Relaxed structures from a DFT study of SiH2(NEt2)2 adsorbed on bare β-Ga2O3(010)

They can include metastable forms and reference structures, such as a clean host or a free molecule. Learned potentials proposed many of the starting structures, and made any amorphous part.

A slab (C8Ga72H22N2O108Si), relaxed in r2SCAN+rVV10 with the first 60 atoms held:
213
Lattice="14.7104 0 0 -4.4115 14.0154 0 0 0 32" pbc="T T F"
O 10.529 1.025 5.001
O 0.819 1.221 5.014
O 5.479 1.308 5.036
O 12.677 3.371 5.035
O 2.627 3.458 5.014
O 7.628 3.654 5
O -0.749 5.696 5.001
O 4.252 5.893 5.014
O 8.912 5.98 5.036
O 1.399 8.043 5.035
O 6.06 8.13 5.014
O 11.061 8.326 5
O 2.684 10.368 5.001
O 7.685 10.564 5.014
O -2.365 10.651 5.036
O 4.832 12.714 5.035
O 9.493 12.801 5.014
O -0.217 12.998 5
Ga 7.073 2.058 5.366
Ga -0.6 2.213 5.404
Ga 4.045 2.466 5.404
Ga 11.083 2.62 5.366
Ga 10.506 6.73 5.366
Ga 2.833 6.885 5.404
Ga 7.478 7.138 5.404
Ga -0.194 7.292 5.366
Ga -0.771 11.402 5.366
Ga 6.266 11.557 5.404
Ga 10.911 11.809 5.404
Ga 3.239 11.964 5.366
Ga 9.795 0.164 6.471
Ga 1.655 0.593 6.488
Ga 1.79 4.086 6.488
Ga 8.361 4.515 6.47
Ga -1.482 4.836 6.471
Ga 5.088 5.264 6.488
Ga 5.223 8.758 6.488
Ga 11.794 9.187 6.47
Ga 1.95 9.508 6.471
Ga 8.521 9.936 6.488
Ga 8.656 13.43 6.488
Ga 0.517 13.858 6.47
O 8.092 1.125 6.574
O 10.064 3.553 6.574
O 11.525 5.797 6.574
O -1.213 8.225 6.574
O 0.247 10.469 6.574
O 2.22 12.897 6.574
O 3.432 1.175 6.684
O 13.146 1.251 6.723
O 5.011 3.428 6.723
O 0.014 3.504 6.684
O 6.865 5.846 6.684
O 1.868 5.923 6.723
O 8.444 8.1 6.723
O 3.447 8.176 6.684
O 10.298 10.518 6.684
O 5.301 10.595 6.723
O -2.834 12.771 6.723
O 6.88 12.847 6.684
O 10.483 1.119 8.047
O 11.086 8.224 8.044
O 5.631 1.115 8.118
O 0.912 1.192 8.114
O 2.546 3.475 8.095
O 7.655 3.562 8.057
O 12.521 3.574 8.111
O -0.794 5.803 8.061
O 9.06 5.784 8.122
O 4.333 5.886 8.091
O 5.986 8.14 8.089
O 1.246 8.229 8.134
O -2.21 10.463 8.135
O 2.651 10.459 8.058
O 7.759 10.556 8.079
O 9.4 12.822 8.124
O -0.17 12.9 8.055
O 4.68 12.905 8.123
Ga 7.387 1.753 8.192
Ga 13.989 2.2 8.237
Ga 4.176 2.472 8.248
Ga 10.77 2.922 8.191
Ga 10.818 6.411 8.188
Ga 2.692 6.871 8.248
Ga 7.616 7.139 8.241
Ga -0.517 7.607 8.2
Ga -0.446 11.097 8.196
Ga -3.667 11.841 8.236
Ga 2.923 12.268 8.193
Ga 6.126 11.552 8.25
Ga 9.818 0.143 9.539
Ga 8.323 4.529 9.549
Ga -1.458 4.809 9.545
Ga 11.746 9.2 9.513
Ga 0.502 13.886 9.543
Ga 1.747 4.078 9.617
Ga 5.115 5.257 9.606
Ga 5.196 8.766 9.601
Ga 2.003 9.48 9.552
Ga 8.562 9.93 9.572
Ga 1.703 0.602 9.668
O 8.177 1.124 9.698
O 3.459 1.232 9.671
O 13.251 1.24 9.697
O -0.016 3.464 9.652
O 4.835 3.453 9.75
O 9.971 3.57 9.692
O 11.624 5.834 9.709
O 2.04 5.889 9.746
O 6.88 5.893 9.678
O 3.436 8.126 9.676
O 8.294 8.121 9.732
O -1.32 8.241 9.717
O 0.352 10.442 9.697
O 5.469 10.57 9.748
O 10.332 10.567 9.661
O -2.968 12.799 9.739
O 6.858 12.788 9.678
O 2.136 12.882 9.707
Ga 8.605 13.444 9.668
O 10.611 1.125 11.011
O -0.306 12.893 11.022
O 5.673 1.159 11.107
O 12.488 3.544 11.088
O 7.519 3.566 11.085
O -0.631 5.774 11.07
O 9.083 5.841 11.111
O 1.235 8.176 11.127
O 10.927 8.291 11.071
O 2.806 10.449 11.091
O 4.666 12.853 11.131
O 0.897 1.214 11.21
O 2.421 3.444 11.249
O 4.432 5.889 11.233
O 5.897 8.132 11.221
O -2.169 10.608 11.193
O 7.881 10.565 11.19
Ga 7.452 1.719 11.324
Ga 13.902 2.138 11.293
Ga 4.148 2.469 11.336
Ga 10.721 2.935 11.294
Ga 10.85 6.439 11.302
Ga 2.721 6.827 11.34
Ga 7.584 7.157 11.322
Ga -0.542 7.601 11.309
Ga -0.353 11.085 11.299
Ga 6.187 11.556 11.338
Ga -3.674 11.876 11.255
Ga 2.887 12.297 11.327
O 9.37 12.8 11.259
Ga 8.906 9.603 12.345
Ga 9.774 0.14 12.368
Ga 1.385 4.38 12.449
Ga 8.479 4.543 12.388
Ga 13.094 4.822 12.386
Ga 5.449 4.935 12.425
Ga 4.879 9.079 12.418
Ga -2.784 9.242 12.358
Ga 1.857 9.466 12.398
Ga 0.57 13.881 12.353
O 3.572 1.02 12.652
O 13.113 1.31 12.714
O 10.476 10.422 12.706
O 6.776 12.985 12.713
Ga 8.53 13.567 12.742
Ga 1.754 0.851 12.819
O 8.324 1.097 12.786
O 4.878 3.35 12.81
O 9.913 3.573 12.786
O -0.22 3.677 12.816
O 7.04 5.697 12.764
O 11.691 5.837 12.781
O 1.981 5.972 12.806
O 8.358 8.024 12.783
O -1.384 8.245 12.781
O 3.292 8.317 12.774
O 0.429 10.448 12.805
O 5.485 10.649 12.815
O 2.001 12.908 12.787
O -3.102 12.945 12.883
H 1.154 1.716 13.941
Si -3.535 12.61 14.443
H 9.013 10.92 14.493
H 11.62 0.899 14.649
H -1.151 11.979 14.645
N 9.37 12.983 14.574
H -3.388 11.191 14.784
H 7.574 11.878 14.819
H 14.006 1.01 15
C 8.63 11.763 15.072
H -0.343 13.424 15.188
H 3.359 1.796 15.292
C -1.149 12.727 15.448
N -2.437 13.454 15.444
C 13.49 0.164 15.454
C 12.02 0.516 15.588
H 6.992 13.702 15.934
H 1.04 1.177 16.092
H 11.931 1.324 16.316
C 3.133 1.481 16.313
C 1.906 0.578 16.361
H 9.51 13.986 16.438
C 8.822 11.462 16.547
H 4.021 1.001 16.725
H 0.109 11.501 16.691
H 8.379 10.489 16.766
H 9.881 11.413 16.814
C -0.841 12.032 16.763
H 2.939 2.373 16.911
H -1.623 11.308 17.005
H 8.338 12.198 17.187
H 1.747 0.232 17.391
H -0.77 12.744 17.587

The free adsorbate (C8H22N2Si), relaxed in r2SCAN+rVV10:
33
C8H22N2Si
Si -0.222 0.179 -1.122
H -1.32 0.859 -1.873
H 0.614 -0.574 -2.101
C 0.148 3.473 0.361
C 0.499 2.047 0.775
N 0.905 1.201 -0.339
C 2.286 1.356 -0.776
C 3.276 0.578 0.084
H -0.132 4.073 1.23
H 0.992 3.965 -0.125
H -0.689 3.471 -0.339
H 1.296 2.065 1.528
H -0.366 1.584 1.26
H 2.369 1.02 -1.812
H 2.552 2.419 -0.781
H 3.075 -0.494 0.015
H 3.203 0.867 1.134
H 4.303 0.756 -0.242
C -2.853 -2.073 -1.165
C -2.504 -1.029 -0.108
N -1.078 -0.755 0.034
C -0.39 -1.43 1.123
C -0.258 -2.942 0.97
H -2.372 -3.029 -0.962
H -2.524 -1.737 -2.151
H -3.933 -2.232 -1.209
H -3.022 -0.097 -0.357
H -2.885 -1.345 0.87
H 0.606 -0.986 1.21
H -0.911 -1.209 2.066
H -1.233 -3.431 0.979
H 0.24 -3.193 0.031
H 0.328 -3.358 1.793
